DFT results

## In2GaSc3S9, sheet
HSEsol results
remark: doubtful
valence band maximum below the vacuum level: 7.82 eV

## TaZrTe4 (P-3m1), +1.5% uniaxial deformation along [11-20], cell otherwise fixed
r2SCAN+rVV10 results
density of states within about 0.2 eV of the Fermi energy: 0.524 states/eV per atom

## SnGeSSe (P2_1/m)
rev-vdW-DF2 results
average volume per atom: 24.1 A^3/atom

## Ti3ZrO8 (P2), external pressure of 15 GPa
MACE-MPA-0 (machine-learned potential) results
average volume per atom: 9.9 A^3/atom